[r2SCAN] monoclinic GaGeSi2N5 [P21/c]: net magnetic moment = 0.00 μB per atom